DFT results

With DFT (PBEsol), we obtain for orthorhombic MgBeF₄ in Cmcm an atomic volume of 10.7 A^3/atom. With r2SCAN meta-GGA, we obtain for GdSc15O24 in Pm an atomic volume of 11.4 A^3/atom. Calculations on hexagonal KZn₄Ga in P6̄m2 with r²SCAN+rVV10 yield an atomic volume of 18.8 A^3/atom. With r2SCAN meta-GGA, we obtain for orthorhombic TaW₂ in Cmcm an atomic volume of 16.5 A^3/atom. With r2SCAN meta-GGA, we obtain for monoclinic Sr₂ZnO₃ in C2/c an atomic volume of 15.1 A^3/atom. With r2SCAN meta-GGA, we obtain for orthorhombic ErScNi in Pnma an atomic volume of 20.4 A^3/atom. With r²SCAN+rVV10, we obtain for tetragonal K₅In₂SbTe₄S₄ in P4̄2m an atomic volume of 31.6 A^3/atom. With r2SCAN meta-GGA, we obtain for tetragonal Sc₉GaN₉ in P4/mmm an atomic volume of 11.7 A^3/atom.